Calculated properties

compound & symmetry & system & functional & remark & result & experimental value \\
\hline
Hf2Si & Pnma & (111) surface & r2SCAN & - & surface energy 2.06 J/m2 & - \\
MnNb2N3 & P63/mmc & - & r2SCAN & - & maximum local magnetic moment 3.32 μ_B; μ_0M_s 0.00 T; absolute value of the spin polarization at E$_F$ 0.00 %; energy by which FM order is favored over the best competing order -106 meV per magnetic atom & - \\
Fe$_2$Ga$_2$Te$_5$ & #75 & - & r²SCAN+rVV10 & - & calculated density 5.56 g cm⁻³; E$_{hull}$ (compound itself excluded from the hull) 78 meV/atom; crystal binding energy relative to isolated atoms 3.34 eV per atom & - \\
SrPdSi (110) surface & #198 & - & r2SCAN & - & vacuum work function 2.53 eV & - \\
Cs$_8$In$_6$Si$_7$O$_{26}$ & #8 & - & r²SCANh & - & calculated band-gap energy 2.73 eV & - \\
Bi$_2$Po$_2$Te (0001) surface & #166 & - & r²SCAN+rVV10 & - & valence band maximum below the vacuum level 5.20 eV & - \\
Ba$_2$ZnZrS$_5$ & #2 & - & r2SCAN & - & formation energy from the elements -1.91 eV per atom & - \\
V$_5$Mn$_2$Zn$_3$ & #6 & - & r2SCAN & - & net spin moment 0.00 μ_B/atom & - \\
Hf$_2$TaMoMn$_5$ & #166 & double counting: fixed, bands: r2scan, kelvin: 600 & r²SCAN+DMFT at 600 K with a fixed double counting, paramagnetic & - & E$_g$ (DMFT, paramagnetic) 0.0 eV; largest long-time local moment (z component, paramagnetic DMFT) 1.02 μ_B; maximum instantaneous local moment along a single axis (DMFT) 2.25 μ_B & - \\
YScMnNiIr & #129 & - & r2SCAN & - & volume per atom 18.4 Å3/atom & - \\
AgGaSiO$_5$ & #1 & - & r2SCAN & - & formation energy from the elements -1.74 eV per atom & - \\
TlFeTe₂ & P2₁/c & - & r²SCAN+rVV10 & - & formation energy from the elements -0.17 eV per atom & - \\
Ga$_2$AlB$_3$ & #164 & - & r2SCAN & - & calculated density 4.85 g cm⁻³; E$_{hull}$ (compound itself excluded from the hull) 139 meV/atom; crystal binding energy relative to isolated atoms 4.54 eV per atom; Fermi-level density of states 0.20 per eV per atom & - \\
RuO$_4$ & #15 & - & r²SCAN+rVV10 & - & calculated direct band gap 2.70 eV & - \\
MnSi$_2$Bi & #63 & - & r²SCAN+rVV10 & - & maximum local magnetic moment 3.03 μ_B; μ_0M_s 0.00 T; absolute value of the spin polarization at E$_F$ 0.00 %; energy by which FM order is favored over the best competing order -133 meV per magnetic atom & - \\
Sb$_3$Te$_5$ & #12 & - & r²SCAN+rVV10 & - & calculated band-gap energy 0.00 eV & - \\
SiOF$_2$ & #40 & - & HSE06 & - & calculated direct band gap 8.70 eV & - \\
NiScAlS$_4$ & #74 & - & r²SCAN+rVV10 & - & maximum local magnetic moment 1.40 μ_B; μ_0M_s 0.00 T; energy by which FM order is favored over the best competing order -120 meV per magnetic atom & - \\
MoSbO$_4$ & #109 & - & r²SCAN+U & - & volume per atom 12.0 Å3/atom & - \\
InGa$_3$Se$_6$ & #145 & - & r²SCAN+rVV10 & - & formation energy from the elements -0.68 eV per atom & - \\
AgSbSe & P21/c & - & r2SCAN & - & formation energy from the elements -0.10 eV per atom & - \\
VPd$_6$Sn & #123 & - & r2SCAN & - & K$_0$ 174 GPa & - \\
Mn$_2$BeAs$_2$ (112) surface & #137 & - & r2SCAN & may be polar & surface energy 1.01 J/m2 & - \\
NbCo$_2$ & #139 & - & r²SCAN+rVV10 & - & formation energy from the elements -0.04 eV per atom & NbCo2 (Fd-3m): formation enthalpy = -13.7 kcal/mol (298 K) \\